AlGa3In2N6 (Cm), (001) biaxial strain, ε = -3%; DFT (LDA); hole mass (harmonic mean over directions): 0.372 m_e
ordered InP0.2As0.8 (R3m); DFT-r2SCAN (remark: doubtful: the gap is so narrow that the bands may be inverted); hole mass (harmonic mean over directions): 0.054 m_e
ordered Na0.5Li0.5AgIn2S4 (C2); DFT-r2SCAN; hole mass (harmonic mean over directions): 0.659 m_e
ordered Ga0.5Al0.5As (Cm), (001) biaxial strain, ε = +2%; DFT (LDA); hole mass (harmonic mean over directions): 0.138 m_e
rutile germanium oxide; LAK; hole mass (harmonic mean over directions): 1.339 m_e
CDA (CsH2AsO4) (P21/m), +1% [100] uniaxial strain, lateral dimensions fixed; DFT-PBE (remark: doubtful); hole mass (harmonic mean over directions): 5.730 m_e
SnTiSr2O6 (P4/m), same cell size and shape as Sr2HfSnO6; PW91; hole mass (harmonic mean over directions): 1.206 m_e
SnSi7C8 (Pm), +4.5% shear strain between [010] and [100]; GLLB-SC; hole mass (harmonic mean over directions): 0.706 m_e